DFT results

Within r²SCAN, TaTi3Si4 [Cmc21] is found to have a density ρ of 6.122 g/cm^3, an average nearest-neighbour interatomic distance of 2.477 Å, an a-axis length of 7.321 Å, a unit-cell edge length b of 9.989 Å, a lattice constant c of 6.481 Å and an average nearest-neighbor distance around Ti (CN = 7) of 2.620 Å.
A lead dopant on a bismuth site in barium copper bismuth telluride BaCuBiTe3 [P-1, #2] (1 in 6) was studied in HSE, where its computed widest DOS gap near the Fermi level E_F equals 1.242 eV and its computed energy separation between the highest filled and lowest empty states equals 0.000 eV.
Mg2Cd2Te3S [Cm] was studied in r²SCAN, where its speed of sound (shear waves, polycrystal) equals 1.820 km/s and its Debye temperature from elastic constants equals 192.7 K.
The (100) surface of ScNbSi [P4/nmm] (9.6 Å film) was studied in r²SCAN, where its average nearest-neighbour interatomic distance equals 2.709 Å, its slab thickness d between the centres of the outermost atoms equals 7.660 Å and its minimum atomic pair distance r_min equals 2.647 Å.
A neutral cobalt-on-nickel antisite (next to 4 Cu and 8 Ni) in Co-Ni-Cu compound CoNiCu [P4mm, #99] (54-atom cell, from the pure elements) was studied in GGA-PBEsol, where its defect formation energy equals 0.23 eV.
the Fe-Pt-Pd-Ni compound Fe5Pt2PdNi2 [P4/mmm, #123] was studied in PET-OMat-S (machine-learned potential) (remark: without LO-TO splitting), where its ω_max(Γ) equals 269 cm⁻¹.
A tin dopant on a gallium site in Fe-Ga-Al compound Fe5Ga2Al [I4/mmm, #139] (12.5% Sn) was studied in r²SCAN (remark: doubtful: the result may owe much to the strain of another method's geometry), where its DOS within ~0.4 eV of E_F equals 0.840 states/eV per atom, its spin polarization near the Fermi level equals -53.26 %, its M_tot per cell equals 43.01 Bohr magnetons and its largest local spin magnetic moment μ_spin equals 2.607 Bohr magnetons.
Within HSE, Ba2GaAsP [Pmmn, #59] is found to have a computed energy band gap of 0.00 eV.
Within DD-r²SCANH, Ga2SiSe [I-42d, #122] is found to have a computed widest DOS gap near the Fermi level E_F of 1.826 eV and a computed energy separation between the highest filled and lowest empty states of 1.826 eV.
A molybdenum dopant on a tantalum site in Ta-V-Rh compound Ta4V3Rh [P4/mmm, #123] (1 in 16) was studied in r²SCAN+SOC (remark: doubtful: it includes the strain energy of another functional's geometry), where its substitution energy E_sub equals 0.06 eV.
the Hf-Pt-Zn compound HfPtZn [P-62m, #189] was studied in GGA-PBEsol, where its compression modulus equals 170 GPa.
Within GGA-PBEsol, the Ag2HgGeSe3Te(0 1 0) surface [Cm, #8] (4.2 Å film) is found to have a surface energy of 0.36 J/m2.